Relaxed structures from a DFT study of one NH3 molecule in amorphous SiOₓ with x = 1.75 (modelled as Si40O70)

They can include metastable forms, forms that only their symmetry keeps from distorting, and reference structures, such as a clean host or a free molecule. Many lattices were held, and may come from another functional. Learned potentials proposed many of the starting structures, and made any amorphous part.

A cell of the film with one added NH3 (3 H, 1 N, 70 O and 40 Si atoms), relaxed in r2SCAN+rVV10:
114
Lattice="11.7108 -0.0934 -0.024 -0.0935 11.9076 -0.0671 -0.0239 -0.0672 11.7924" pbc="T T T"
Si 10.568 4.722 -0.019
O 1.161 8.442 -0.028
O 11.198 6.224 0.135
O 2.112 5.936 0.235
Si 7.893 5.969 0.155
O 0.177 1.316 0.361
O 4.12 4.195 0.414
O 9.017 4.831 0.432
Si 5.728 3.965 0.517
Si 8.44 0.314 0.634
O 6.449 5.407 0.587
O 10.636 10.014 0.693
O 11.392 3.744 0.929
Si 6.328 9.97 0.867
O 6.909 11.487 0.915
O 8.235 7.299 0.977
Si 0.326 2.463 1.479
O 4.848 9.883 1.545
O 1.932 2.648 1.693
O 5.966 3.206 1.938
O 9.117 0.907 1.96
Si 7.756 8.481 1.97
Si 10.522 9.818 2.305
O 2.693 8.617 2.576
O 9.085 9.137 2.628
O 11.262 1.95 2.802
O 0.019 8.937 2.772
Si 3.876 9.719 2.81
Si 2.809 3.03 3.009
O 3.161 11.154 3.08
O 10.58 11.206 3.125
O 6.865 7.839 3.166
Si 10.135 0.862 3.342
Si 5.077 3.563 3.265
O 2.1 4.389 3.526
Si 1.344 8.368 3.477
O 5.152 5.171 3.561
O 1.104 6.8 3.829
O 2.597 1.738 4.007
O 4.8 9.283 4.08
Si 3.285 0.322 4.355
O 8.923 1.322 4.402
Si 5.941 8.168 4.457
O 5.653 2.873 4.622
Si 1.894 5.59 4.566
O 4.823 0.457 4.806
O 1.608 9.171 4.843
H 0.569 0.963 4.89
Si 4.902 6.116 4.873
N 11.279 0.899 5.065
O 3.29 6.221 5.101
O 2.268 11.67 5.492
Si 5.778 1.546 5.56
H 11.107 1.765 5.582
O 6.931 8.784 5.601
H 11.083 0.124 5.704
Si 8.036 0.956 5.705
O 1.114 4.86 5.788
O 8.084 11.233 5.795
Si 1.975 10.176 6.021
O 5.502 5.376 6.173
Si 7.21 10.085 6.524
O 3.29 9.619 6.787
O 5.759 10.738 6.833
O 0.692 10.307 6.992
O 8.571 1.689 7.098
O 5.159 1.772 7.069
Si 0.966 4.51 7.363
O 7.151 3.863 7.503
O 0.862 7.732 7.484
O 11.15 3.928 7.595
Si 6.253 5.196 7.566
Si 4.455 10.29 7.674
O 1.84 3.236 7.913
O 7.17 6.503 7.852
O 7.951 9.717 7.903
Si 0.336 9.16 8.075
Si 8.216 2.845 8.234
O 10.47 9.058 8.261
O 3.889 11.655 8.331
Si 1.499 6.513 8.356
Si 4.753 1.171 8.527
O 9.627 5.808 8.507
O 3.117 6.691 8.499
Si 10.028 4.238 8.723
O 4.956 9.213 8.745
O 5.18 5.049 8.769
Si 8.364 6.745 8.933
Si 8.982 8.955 8.888
O 3.739 2.16 9.286
Si 2.183 2.563 9.36
O 1.186 9.476 9.396
O 6.047 0.964 9.488
Si 4.145 5.994 9.576
O 1.26 1.279 9.734
O 0.85 6.617 9.835
Si 7.108 2.015 10.17
O 10.618 4.096 10.242
Si 4.812 8.805 10.293
O 10.875 11.435 10.302
O 7.841 6.211 10.368
O 4.922 7.193 10.358
O 8.998 9.621 10.366
O 2.033 3.672 10.541
O 3.393 9.32 10.85
Si 0.618 0.352 10.909
Si 1.807 9.572 10.879
O 6.24 3.11 11.014
O 6.035 9.449 11.117
Si 3.015 4.804 11.2
O 8.096 1.355 11.265
Si 9.781 10.706 11.299
Si 0.89 6.807 11.439
O 1.542 11.093 11.371

A cell of the film with one added NH3 (3 H, 1 N, 70 O and 40 Si atoms), relaxed in r2SCAN+rVV10:
114
Lattice="11.7108 -0.0934 -0.024 -0.0935 11.9076 -0.0671 -0.0239 -0.0672 11.7924" pbc="T T T"
Si 10.567 4.676 -0.027
O 1.129 8.42 -0.03
Si 7.906 6.004 0.145
O 11.221 6.164 0.138
O 2.135 5.929 0.211
O 0.195 1.268 0.405
O 4.133 4.197 0.389
O 9.005 4.828 0.373
Si 8.376 0.297 0.516
Si 5.742 3.993 0.487
O 6.453 5.439 0.55
O 10.583 10.01 0.721
O 6.875 11.463 0.836
Si 6.32 9.932 0.864
O 11.327 3.676 0.962
O 8.27 7.276 1.055
Si 0.329 2.427 1.514
O 4.849 9.892 1.553
O 1.92 2.648 1.731
O 8.951 0.99 1.872
O 5.991 3.243 1.911
Si 7.756 8.476 2.007
Si 10.493 9.835 2.333
O 2.669 8.665 2.564
O 9.069 9.146 2.695
O 11.246 1.871 2.837
O 0 8.991 2.824
Si 3.859 9.759 2.808
Si 2.827 3.059 3.023
Si 9.993 0.871 3.121
O 3.16 11.202 3.072
O 10.509 11.266 3.1
Si 5.101 3.592 3.241
O 6.849 7.86 3.199
O 2.111 4.43 3.505
O 5.154 5.201 3.545
Si 1.343 8.411 3.495
O 1.104 6.839 3.84
O 2.662 1.79 4.039
O 4.771 9.313 4.081
Si 3.32 0.359 4.362
O 9.209 1.272 4.49
Si 5.899 8.195 4.473
O 5.729 2.895 4.572
Si 1.887 5.611 4.562
O 4.89 0.476 4.743
Si 4.892 6.134 4.863
O 1.622 9.211 4.854
O 3.284 6.221 5.114
H 9.472 8.084 5.166
Si 5.857 1.555 5.494
O 2.355 11.696 5.522
O 6.88 8.792 5.628
Si 8.142 0.935 5.69
O 8.091 11.21 5.737
O 1.088 4.878 5.767
H 9.002 6.68 5.84
N 9.565 7.513 6.008
Si 2.017 10.212 6.031
O 5.535 5.397 6.141
H 10.537 7.203 6.054
Si 7.225 10.093 6.528
O 3.331 9.603 6.77
O 5.787 10.768 6.86
O 5.225 1.775 7.006
O 0.756 10.33 7.023
O 8.586 1.664 7.103
Si 0.927 4.503 7.337
O 7.192 3.877 7.434
Si 6.272 5.195 7.539
O 0.836 7.736 7.482
O 11.106 3.951 7.564
Si 4.466 10.307 7.669
O 1.779 3.229 7.912
O 7.171 6.499 7.866
O 7.99 9.773 7.902
Si 0.391 9.188 8.096
Si 8.218 2.845 8.201
Si 1.477 6.5 8.332
O 3.869 11.684 8.272
O 3.102 6.65 8.447
O 10.55 9.159 8.377
Si 4.746 1.192 8.451
O 9.622 5.787 8.57
Si 10.025 4.216 8.735
O 5.178 5.006 8.717
O 4.94 9.258 8.777
Si 8.384 6.782 8.917
Si 9.023 8.975 8.854
O 3.732 2.193 9.194
Si 2.169 2.553 9.341
O 1.309 9.446 9.388
O 6.01 0.98 9.451
Si 4.136 5.955 9.516
O 1.29 1.253 9.769
O 0.854 6.602 9.824
Si 7.073 2.037 10.101
O 10.649 4.034 10.241
O 4.92 7.152 10.286
Si 4.814 8.761 10.296
O 10.9 11.412 10.327
O 7.85 6.343 10.387
O 8.977 9.615 10.361
O 2.036 3.645 10.543
Si 0.645 0.322 10.936
O 3.418 9.252 10.932
Si 1.837 9.536 10.902
O 6.254 3.132 10.987
O 6.053 9.346 11.137
O 8.076 1.335 11.158
Si 3.023 4.789 11.169
Si 9.778 10.684 11.282
Si 0.894 6.781 11.427
O 1.56 11.056 11.397

A cell of the film with one added NH3 (3 H, 1 N, 70 O and 40 Si atoms), relaxed in r2SCAN+rVV10:
114
Lattice="11.7108 -0.0934 -0.024 -0.0935 11.9076 -0.0671 -0.0239 -0.0672 11.7924" pbc="T T T"
Si 10.595 4.634 0.043
O 1.175 8.357 0.042
Si 7.933 5.931 0.207
O 11.259 6.115 0.202
O 2.175 5.867 0.269
O 0.233 1.197 0.466
O 4.167 4.129 0.452
O 9.047 4.786 0.507
Si 8.403 0.256 0.555
Si 5.775 3.925 0.556
O 6.484 5.373 0.629
O 10.629 9.974 0.752
Si 6.316 9.911 0.89
O 6.891 11.436 0.854
O 11.372 3.603 0.978
O 8.272 7.268 1.024
Si 0.364 2.368 1.566
O 4.843 9.881 1.576
O 1.955 2.582 1.79
O 8.971 0.936 1.92
O 6.023 3.173 1.977
Si 7.761 8.443 2.011
Si 10.517 9.784 2.364
O 2.695 8.629 2.619
O 9.076 9.115 2.686
O 11.267 1.818 2.883
O 0.022 8.942 2.854
Si 3.882 9.726 2.856
Si 2.851 3.012 3.085
O 3.179 11.161 3.147
O 10.531 11.211 3.142
Si 10.019 0.814 3.164
O 6.868 7.788 3.193
Si 5.128 3.537 3.303
H 9.544 4.416 3.32
O 2.138 4.388 3.54
Si 1.362 8.372 3.541
O 5.192 5.147 3.592
O 1.132 6.808 3.891
N 10.242 4.668 4.019
O 2.679 1.752 4.113
O 4.828 9.271 4.104
Si 3.336 0.32 4.435
O 9.241 1.226 4.536
Si 5.946 8.136 4.484
O 5.755 2.851 4.641
H 10.341 3.865 4.638
H 9.845 5.424 4.575
Si 1.895 5.565 4.598
O 4.909 0.434 4.806
Si 4.909 6.091 4.899
O 1.63 9.193 4.891
O 3.304 6.185 5.134
Si 5.885 1.506 5.553
O 6.961 8.733 5.619
O 2.373 11.659 5.6
Si 8.173 0.893 5.74
O 1.156 4.813 5.83
O 8.128 11.169 5.801
Si 2.02 10.169 6.087
O 5.534 5.364 6.194
Si 7.248 10.032 6.542
O 3.331 9.551 6.826
O 5.801 10.684 6.857
O 8.624 1.632 7.145
O 5.269 1.712 7.072
O 0.758 10.271 7.079
Si 0.983 4.447 7.395
O 7.215 3.834 7.458
O 0.897 7.673 7.532
O 11.159 3.896 7.628
Si 6.294 5.15 7.574
Si 4.496 10.235 7.698
O 7.198 6.456 7.903
O 7.988 9.669 7.922
O 1.832 3.168 7.966
Si 0.375 9.104 8.12
Si 8.249 2.818 8.236
O 10.503 8.999 8.284
O 3.933 11.609 8.338
Si 1.524 6.442 8.394
Si 4.795 1.125 8.515
O 3.149 6.597 8.521
O 9.661 5.77 8.558
Si 10.054 4.196 8.767
O 5.224 4.951 8.773
O 4.996 9.168 8.78
Si 9.017 8.907 8.907
Si 8.395 6.701 8.979
O 3.776 2.12 9.259
Si 2.216 2.495 9.396
O 6.067 0.926 9.508
O 1.187 9.393 9.471
Si 4.186 5.896 9.582
O 1.329 1.202 9.824
O 0.893 6.546 9.884
Si 7.12 1.999 10.149
O 10.625 4.032 10.293
O 4.977 7.097 10.345
Si 4.837 8.705 10.309
O 7.891 6.166 10.421
O 9.031 9.578 10.387
O 10.93 11.377 10.361
O 2.08 3.592 10.591
O 3.412 9.186 10.881
Si 1.833 9.474 10.939
Si 0.682 0.269 10.986
O 6.293 3.077 11.05
O 8.137 1.303 11.197
Si 3.066 4.729 11.23
O 6.048 9.334 11.159
Si 9.817 10.65 11.323
O 1.594 10.997 11.44
Si 0.934 6.721 11.49

A cell of the film with one added NH3 (3 H, 1 N, 70 O and 40 Si atoms), relaxed in r2SCAN+rVV10:
114
Lattice="11.7661 0.1182 -0.249 0.117 11.8672 0.2287 -0.248 0.2287 11.9931" pbc="T T T"
O 10.84 8.346 0.166
O 5.723 10.963 0.347
O 3.318 0.481 0.63
Si 9.431 7.809 0.764
O 8.199 1.387 0.984
O 0.228 5.407 1.001
O 4.877 8.17 1.034
O 4.542 4.332 1.161
Si 4.832 11.769 1.448
O 8.721 8.99 1.603
O 9.752 6.495 1.672
O 5.701 1.045 1.816
Si 11.186 5.814 2.117
Si 7.278 0.837 2.216
Si 5.435 4.754 2.416
O 5.957 6.284 2.398
O 6.745 3.825 2.48
Si 5.341 7.784 2.549
O 4.46 10.765 2.655
O 7.676 11.13 2.708
O 11.082 4.372 2.86
Si 7.951 9.55 2.912
O 6.559 8.735 3.087
O 11.5 8.797 3.449
O 2.071 7.221 3.468
O 7.569 1.658 3.58
O 4.535 4.543 3.745
O 10.377 1.924 3.83
Si 7.457 3.261 3.819
Si 0.47 7.199 3.8
O 8.853 3.995 4.037
Si 3.488 7.795 4.038
Si 10.402 3.539 4.08
O 8.951 9.331 4.176
Si 4.013 10.703 4.194
O 3.164 9.35 4.404
O 10.8 11.186 4.363
Si 10.524 9.603 4.49
O 3.079 11.947 4.608
Si 10.865 0.755 4.845
O 6.605 3.669 5.135
Si 5.041 4.097 5.235
O 5.316 10.605 5.163
O 0.658 1.021 5.278
O 0.244 6.771 5.374
O 3.94 7.026 5.394
O 4.269 2.718 5.573
Si 2.109 0.5 5.711
O 10.887 9.08 5.999
Si 11.096 4.027 6.248
O 10.108 0.72 6.284
O 0.883 4.375 6.527
Si 4.361 5.935 6.523
Si 0.249 7.824 6.615
O 1.735 8.471 6.609
O 10.081 5.202 6.74
Si 5.509 10.114 6.695
Si 3.291 2.171 6.761
O 6.569 8.888 6.768
O 1.984 11.073 6.883
O 7.909 6.559 7.141
O 10.973 2.817 7.314
O 4.102 9.592 7.325
O 3.089 5.423 7.395
Si 2.484 9.644 7.42
Si 2.16 4.081 7.471
O 6.068 11.406 7.496
O 5.352 6.67 7.572
H 8.268 11.261 7.59
Si 6.721 7.526 7.652
Si 10.079 1.487 7.769
Si 8.958 5.535 7.849
O 4.216 1.478 7.92
O 6.807 1.94 8.041
H 9.74 10.666 7.987
O -0.043 7.206 8.064
Si 5.652 0.825 8.224
N 8.992 11.282 8.307
O 8.229 4.181 8.383
Si 8.184 2.566 8.679
O 1.974 9.472 8.932
O 11.037 0.919 8.993
O 1.653 3.847 8.981
O 9.656 6.34 9.083
H 8.6 10.843 9.143
O 7.053 7.965 9.162
Si 11.086 7.09 9.295
O 5.608 0.264 9.731
O 2.35 1.668 10.307
O 8.091 2.349 10.318
O 10.935 10.411 10.267
Si 2.191 3.26 10.372
O 0.263 5.96 10.392
Si 2.431 9.427 10.471
O 3.747 8.524 10.575
Si 11.082 11.992 10.632
O 3.626 3.966 10.706
Si 6.997 8.451 10.699
O 7.252 10.07 10.715
Si 11.343 8.919 10.757
O 2.81 10.927 10.91
Si 6.582 11.487 11.174
Si 2.14 0.427 11.316
O 9.687 0.532 11.305
O 4.888 6.289 11.301
O 1.188 8.832 11.327
Si 8.187 1.144 11.427
O 0.539 0.267 11.548
O 1.111 3.73 11.502
O 8.186 7.698 11.522
Si 4.921 7.909 11.498
Si 0.896 5.334 11.732
Si 3.808 5.186 11.757
O 2.384 5.946 11.959

A cell of the film with one added NH3 (3 H, 1 N, 70 O and 40 Si atoms), relaxed in r2SCAN+rVV10:
114
Lattice="11.7661 0.1182 -0.249 0.117 11.8672 0.2287 -0.248 0.2287 11.9931" pbc="T T T"
O 10.819 8.347 0.15
O 5.709 10.986 0.339
O 3.281 0.47 0.621
Si 9.403 7.804 0.728
O 8.165 1.383 0.958
O 0.245 5.412 0.966
O 4.874 8.158 0.995
O 4.584 4.308 1.148
Si 4.807 11.77 1.442
O 9.735 6.473 1.614
O 8.68 8.966 1.584
O 5.673 1.045 1.833
Si 11.178 5.823 2.07
Si 7.26 0.832 2.204
Si 5.482 4.75 2.394
O 5.961 6.29 2.378
O 6.811 3.849 2.456
Si 5.315 7.781 2.516
O 4.436 10.763 2.646
O 7.665 11.125 2.696
O 11.115 4.368 2.808
Si 7.914 9.536 2.892
H 1.336 2.463 2.985
O 6.506 8.751 3.07
H 2.913 2.43 3.405
O 2.033 7.225 3.426
O 11.457 8.825 3.439
H 2.093 3.832 3.456
O 7.593 1.665 3.555
N 2.011 2.835 3.652
O 4.587 4.511 3.724
Si 7.516 3.272 3.794
Si 0.432 7.227 3.771
O 10.463 1.923 3.867
O 8.922 3.981 4.015
Si 3.46 7.78 3.999
Si 10.475 3.545 4.059
O 8.895 9.271 4.158
Si 3.957 10.704 4.179
O 3.144 9.33 4.381
O 10.638 11.187 4.396
Si 10.452 9.587 4.495
O 2.969 11.933 4.523
Si 10.774 0.719 4.917
O 6.684 3.713 5.112
Si 5.109 4.092 5.221
O 5.229 10.651 5.189
O 0.229 6.794 5.346
O 3.907 6.985 5.341
O 0.556 0.817 5.503
O 4.396 2.684 5.559
Si 2.108 0.504 5.693
O 10.849 9.07 5.99
Si 11.16 4.102 6.207
O 9.93 0.779 6.327
O 0.923 4.486 6.54
Si 4.396 5.936 6.483
Si 0.237 7.845 6.596
O 1.712 8.514 6.578
Si 3.314 2.191 6.679
O 10.081 5.204 6.708
O 6.614 8.913 6.691
Si 5.507 10.102 6.692
O 2.239 11.094 6.919
O 7.959 6.596 7.105
O 11.07 2.875 7.282
O 4.161 9.438 7.34
Si 2.213 4.102 7.433
O 3.162 5.429 7.408
Si 2.548 9.61 7.419
O 5.408 6.686 7.491
O 6.024 11.385 7.525
Si 6.76 7.563 7.59
Si 10.107 1.643 7.724
Si 8.967 5.548 7.822
O 4.199 1.509 7.885
O 6.804 1.927 8.025
O -0.036 7.204 8.04
Si 5.621 0.829 8.208
O 8.206 4.201 8.345
Si 8.15 2.594 8.663
O 10.89 0.851 8.921
O 1.716 3.816 8.939
O 1.982 9.449 8.915
O 9.683 6.304 9.073
O 7.054 7.989 9.11
Si 11.103 7.08 9.274
O 5.556 0.315 9.734
O 10.887 10.387 10.236
O 2.361 1.647 10.283
O 8.094 2.362 10.296
Si 2.223 3.24 10.343
O 0.308 5.958 10.354
Si 2.418 9.402 10.457
O 3.719 8.478 10.558
Si 6.983 8.472 10.646
Si 11.028 11.962 10.589
O 3.655 3.936 10.703
Si 11.316 8.907 10.734
O 7.204 10.088 10.682
O 2.807 10.897 10.913
Si 6.55 11.502 11.143
Si 2.126 0.406 11.286
O 9.665 0.533 11.291
O 4.911 6.267 11.282
O 1.161 8.83 11.309
Si 8.161 1.144 11.402
O 0.511 0.266 11.457
O 1.127 3.72 11.46
O 8.17 7.715 11.473
Si 4.922 7.892 11.46
Si 3.838 5.161 11.746
Si 0.92 5.327 11.701
O 2.413 5.917 11.958

A cell of the film with one added NH3 (3 H, 1 N, 70 O and 40 Si atoms), relaxed in r2SCAN+rVV10:
114
Lattice="11.7661 0.1182 -0.249 0.117 11.8672 0.2287 -0.248 0.2287 11.9931" pbc="T T T"
O 10.847 8.333 0.191
O 5.728 10.957 0.351
O 3.325 0.468 0.62
Si 9.424 7.803 0.758
O 8.195 1.38 0.991
O 0.202 5.384 0.991
O 4.61 4.296 1.12
O 4.861 8.178 1.059
Si 4.835 11.76 1.453
O 8.698 8.977 1.597
O 9.727 6.484 1.667
O 5.703 1.038 1.822
Si 11.16 5.801 2.105
Si 7.277 0.823 2.224
Si 5.471 4.743 2.39
O 5.976 6.278 2.373
O 6.786 3.824 2.498
Si 5.34 7.767 2.56
O 4.458 10.774 2.674
O 7.674 11.116 2.716
O 11.027 4.356 2.847
Si 7.942 9.532 2.916
O 6.548 8.725 3.108
O 11.497 8.797 3.424
O 2.058 7.211 3.454
O 7.578 1.639 3.59
O 4.541 4.54 3.7
Si 7.453 3.237 3.849
Si 0.457 7.192 3.782
O 10.372 1.921 3.908
Si 3.48 7.767 4.034
Si 10.394 3.543 4.101
O 8.838 3.974 4.132
O 8.95 9.301 4.172
Si 4.003 10.689 4.211
O 3.173 9.323 4.404
O 10.745 11.186 4.395
Si 10.522 9.588 4.478
O 3.034 11.91 4.622
Si 10.83 0.73 4.91
O 6.556 3.612 5.142
Si 4.997 4.066 5.194
O 5.295 10.609 5.197
O 0.624 0.965 5.367
O 0.23 6.758 5.357
O 3.91 6.987 5.389
O 4.183 2.701 5.49
Si 2.095 0.455 5.748
O 10.922 9.072 5.968
Si 11.155 4.089 6.222
O 10.068 0.71 6.37
O 0.946 4.403 6.486
Si 4.36 5.897 6.503
Si 0.253 7.804 6.61
O 1.75 8.431 6.606
Si 3.294 2.147 6.745
Si 5.519 10.08 6.715
O 10.117 5.213 6.759
O 6.572 8.845 6.754
O 2.006 11.029 6.925
O 7.949 6.555 7.169
O 11.085 2.866 7.303
O 4.117 9.539 7.347
H 8.779 9.578 7.332
O 3.124 5.4 7.433
Si 2.499 9.588 7.44
Si 2.188 4.067 7.471
O 5.387 6.606 7.523
O 6.099 11.342 7.542
Si 6.728 7.492 7.655
Si 10.167 1.61 7.756
O 4.286 1.481 7.861
Si 8.995 5.537 7.875
O 6.874 1.886 8.026
O -0.045 7.192 8.058
H 10.115 10.164 8.05
Si 5.693 0.793 8.215
N 9.288 9.594 8.215
O 8.26 4.165 8.373
Si 8.204 2.561 8.686
O 1.969 9.403 8.944
H 8.708 10.094 8.887
O 10.95 0.846 8.971
O 1.632 3.831 8.962
O 9.693 6.291 9.131
O 6.952 7.911 9.184
Si 11.092 7.115 9.301
O 5.606 0.298 9.745
O 2.385 1.687 10.294
O 8.118 2.336 10.317
O 10.976 10.415 10.335
Si 2.192 3.276 10.358
O 0.31 5.994 10.39
Si 2.426 9.419 10.484
O 3.766 8.557 10.597
O 3.617 4.003 10.674
Si 6.99 8.449 10.7
O 7.238 10.07 10.683
Si 11.08 11.99 10.661
Si 11.358 8.906 10.784
O 2.776 10.943 10.871
Si 6.581 11.481 11.167
Si 2.15 0.446 11.299
O 9.694 0.538 11.335
O 4.878 6.311 11.306
Si 8.186 1.134 11.439
O 1.205 8.824 11.367
O 0.543 0.342 11.532
O 1.11 3.734 11.487
O 8.199 7.705 11.499
Si 4.927 7.928 11.523
Si 0.899 5.341 11.734
Si 3.816 5.192 11.757
O 2.39 5.925 12.024

A cell of the film with one added NH3 (3 H, 1 N, 70 O and 40 Si atoms), relaxed in r2SCAN+rVV10:
114
Lattice="11.7661 0.1182 -0.249 0.117 11.8672 0.2287 -0.248 0.2287 11.9931" pbc="T T T"
N 9.83 2.707 0.098
O 2.685 5.692 0.056
O 10.83 8.393 0.173
H 9.283 3.553 0.275
O 5.761 11.092 0.346
O 3.283 0.474 0.632
Si 9.409 7.851 0.745
H 10.318 2.482 0.968
O 0.235 5.389 1.009
O 4.922 8.172 1.047
O 8.118 1.304 1.131
O 4.652 4.264 1.112
Si 4.808 11.773 1.463
O 9.737 6.499 1.61
O 8.686 8.982 1.639
O 5.615 1.023 1.979
Si 11.157 5.827 2.102
Si 7.194 0.771 2.344
Si 5.486 4.709 2.403
O 5.984 6.243 2.367
O 6.802 3.788 2.529
Si 5.345 7.732 2.557
O 4.408 10.712 2.622
O 10.981 4.36 2.805
O 7.596 11.069 2.847
Si 7.922 9.496 2.973
O 6.546 8.66 3.159
O 2.051 7.182 3.471
O 11.499 8.798 3.468
O 7.528 1.603 3.704
O 4.547 4.529 3.71
O 10.402 1.919 3.839
Si 0.454 7.194 3.811
Si 7.445 3.209 3.902
Si 3.48 7.745 4.038
Si 10.403 3.538 4.088
O 8.842 3.935 4.159
O 8.948 9.25 4.21
Si 3.978 10.675 4.17
O 3.166 9.302 4.398
O 10.725 11.172 4.397
Si 10.506 9.575 4.523
O 3.002 11.9 4.57
Si 10.821 0.732 4.878
O 6.569 3.665 5.18
Si 5.002 4.085 5.217
O 5.268 10.637 5.16
O 0.614 0.963 5.351
O 0.224 6.756 5.38
O 3.912 6.986 5.407
O 4.204 2.711 5.512
Si 2.094 0.457 5.711
O 10.902 9.065 6.02
Si 11.173 4.105 6.207
O 10.036 0.755 6.316
O 0.964 4.417 6.497
Si 4.385 5.915 6.534
Si 0.255 7.808 6.629
O 1.747 8.434 6.611
Si 3.292 2.137 6.741
O 10.129 5.24 6.712
O 6.568 8.87 6.683
Si 5.516 10.105 6.674
O 2.016 11.034 6.895
O 7.989 6.63 7.163
O 11.073 2.89 7.289
O 4.124 9.541 7.319
Si 2.511 9.6 7.423
Si 2.205 4.068 7.482
O 3.155 5.396 7.465
O 5.424 6.64 7.541
O 6.084 11.357 7.514
Si 6.754 7.563 7.632
Si 10.132 1.633 7.712
Si 8.998 5.552 7.826
O 4.247 1.448 7.869
O 6.823 1.935 7.889
O -0.026 7.178 8.077
Si 5.692 0.808 8.191
O 8.231 4.19 8.277
Si 8.148 2.578 8.586
O 10.91 0.873 8.931
O 1.992 9.427 8.933
O 1.639 3.831 8.974
O 9.719 6.25 9.115
O 7.035 8.065 9.134
Si 11.12 7.066 9.315
O 5.694 0.366 9.729
O 8.043 2.356 10.195
O 10.941 10.381 10.197
O 2.383 1.681 10.301
Si 2.21 3.27 10.364
O 0.343 5.978 10.416
Si 2.431 9.416 10.476
O 3.736 8.507 10.609
Si 11.045 11.95 10.584
O 3.632 4.006 10.674
Si 7.003 8.569 10.674
Si 11.338 8.914 10.752
O 7.272 10.168 10.752
O 2.813 10.926 10.889
Si 6.69 11.644 11.207
Si 2.142 0.426 11.291
O 9.683 0.467 11.288
O 4.927 6.308 11.309
O 1.181 8.84 11.337
H 10.294 3.174 11.397
O 0.526 0.286 11.453
Si 8.325 1.369 11.527
O 1.128 3.732 11.505
O 8.185 7.766 11.483
Si 4.956 7.936 11.499
Si 3.865 5.188 11.759
Si 0.949 5.345 11.764

A cell of the film with one added NH3 (3 H, 1 N, 70 O and 40 Si atoms), relaxed in r2SCAN+rVV10:
114
Lattice="11.7661 0.1182 -0.249 0.117 11.8672 0.2287 -0.248 0.2287 11.9931" pbc="T T T"
O 2.715 5.609 0.064
O 10.876 8.378 0.106
O 3.252 0.436 0.325
O 5.63 11.19 0.399
Si 9.444 7.856 0.665
O 8.402 1.378 0.939
O 0.251 5.368 0.962
O 4.889 8.149 0.975
O 4.779 4.264 1.072
Si 4.594 0.248 1.283
O 9.747 6.516 1.544
O 8.722 8.997 1.54
O 5.886 1.206 1.703
H 3.667 2.578 1.838
Si 11.162 5.843 2.037
Si 7.408 0.853 2.127
Si 5.624 4.775 2.342
O 6.077 6.316 2.3
H 2.573 1.481 2.408
N 3.568 1.699 2.352
O 6.944 3.881 2.516
Si 5.373 7.783 2.48
O 7.727 11.142 2.641
O 4.444 10.99 2.67
O 10.968 4.417 2.799
Si 7.952 9.562 2.844
O 6.538 8.784 3.027
H 3.891 1.879 3.305
O 2.069 7.235 3.424
O 11.501 8.833 3.413
O 7.713 1.626 3.527
O 4.641 4.562 3.615
Si 0.461 7.228 3.732
O 10.512 1.954 3.797
Si 7.524 3.193 3.864
Si 3.517 7.775 3.959
Si 10.45 3.563 4.074
O 8.932 9.292 4.113
Si 4.034 10.739 4.188
O 8.884 3.919 4.279
O 3.256 9.338 4.307
O 10.707 11.194 4.371
Si 10.487 9.594 4.461
O 3.009 11.878 4.72
Si 10.814 0.751 4.85
O 6.526 3.478 5.108
Si 5.013 4.066 5.128
O 5.332 10.679 5.163
O 0.203 6.76 5.292
O 3.972 7.002 5.314
O 0.604 0.887 5.434
O 4.05 2.773 5.359
Si 2.083 0.441 5.845
O 10.851 9.049 5.957
O 9.957 0.84 6.245
Si 11.232 4.117 6.178
Si 4.448 5.933 6.439
O 1.709 8.504 6.424
O 1.009 4.479 6.455
Si 0.238 7.816 6.537
Si 3.286 2.208 6.712
O 10.165 5.211 6.717
O 6.626 8.896 6.654
Si 5.544 10.104 6.665
O 8.059 6.64 7.142
O 2.071 11.053 7.08
O 11.177 2.881 7.246
O 4.139 9.481 7.23
Si 2.248 4.154 7.445
O 3.216 5.462 7.384
O 5.502 6.635 7.437
Si 2.524 9.533 7.366
Si 6.814 7.571 7.579
O 6.056 11.345 7.56
Si 10.17 1.671 7.655
O 4.379 1.61 7.753
Si 9.049 5.556 7.831
O 6.949 1.87 7.99
O 0.018 7.173 7.992
Si 5.718 0.835 8.191
O 8.257 4.215 8.32
Si 8.247 2.606 8.643
O 10.936 0.8 8.793
O 2.001 9.124 8.826
O 1.697 3.989 8.946
O 9.789 6.266 9.095
O 7.042 8.07 9.087
Si 11.202 7.067 9.254
O 5.556 0.415 9.731
O 2.291 1.688 10.044
O 10.913 10.332 10.091
O 8.184 2.383 10.272
Si 2.203 3.267 10.285
Si 2.444 9.371 10.349
O 0.429 5.997 10.373
O 2.774 10.939 10.494
Si 11.043 11.906 10.453
O 3.774 8.52 10.553
Si 6.982 8.541 10.632
O 3.656 3.899 10.696
Si 11.379 8.902 10.684
O 7.092 10.16 10.734
Si 2.128 0.393 11.01
O 9.671 0.444 11.144
O 4.909 6.271 11.222
Si 6.467 11.599 11.21
O 1.216 8.891 11.293
Si 8.214 1.14 11.363
O 1.137 3.697 11.448
O 8.222 7.803 11.396
Si 4.954 7.892 11.443
O 0.649 12.088 11.521
Si 3.896 5.131 11.724
Si 0.964 5.306 11.724
